{"formula": "(-111) face of bare monoclinic ZrO2", "case": "ordered monolayer of the carboxylic acid C12H24O2 (R-COOH → RCOO* + H*, R = undecyl, H* on a surface anion), molecules packed at 4.51 per nm², 2 to a cell", "xc": "r2SCAN+rVV10 on rev-vdW-DF2 geometries", "remark": "this kind of calculation missed its lab check; such changes were mostly too negative", "surface-dipole contribution to the work function change on coating (vacuum-level step, no band bending) [eV]": -1.23}